Simulation summary

* CaVAs2O8 (space group No. 12): DFT (PBEsol) bulk modulus B 65 GPa
* TiAgCuGa (space group F-43m): DFT (r2SCAN) near-Fermi-level density of states (DOS, window half-width ≈ 0.4 eV) 0.498 states/eV per atom
* KNa2CrO4 (space group No. 121), (100)-oriented surface, film thickness 8.6 Å: PET-OMat-S (machine-learned potential) specific surface energy 0.47 J/m^2
* K4Ta3BiO12 (space group No. 229): HSE12s+SOC computed maximum gap around the Fermi energy 2.626 eV, computed E_LUMO − E_HOMO 2.626 eV
* BiVO4 (space group No. 5): DFT (r2SCAN) E_form -2.06 eV atom⁻¹
* HfZr4CN4 (space group No. 44), (010)-oriented surface, film thickness 6.8 Å: DFT (r2SCAN) specific surface energy 1.59 J/m^2
* Zr2V3Cr (space group No. 166): hybrid DFT (HSE06) near-Fermi-level density of states (DOS, window half-width ≈ 0.4 eV) 0.787 states/eV per atom
* SrGeN2 (space group No. 122), (110)-oriented surface, film thickness 8.0 Å: TASK ionization potential 3.83 eV
* MnB2TiO6 (space group No. 148), Al_B, 7.14% Al substitution: hybrid DFT (HSE06) computed maximum gap around the Fermi energy 3.402 eV, computed E_LUMO − E_HOMO 3.402 eV, total magnetic moment per cell 35 μ_B, maximum site-projected spin moment 4.482 μ_B
* ScHfAg4 (space group No. 123): DFT (PBEsol) E_form -0.21 eV atom⁻¹
* ordered YP0.75Sb0.25 (space group No. 65): PET-MAD-S 1.6 (machine-learned potential) V/N 24.6 Å3/atom
* VIrCuGa (space group No. 216): DFT (PBEsol) (remark: without LO-TO splitting) highest phonon wavenumber at q = 0 (without LO–TO splitting) 214 cm⁻¹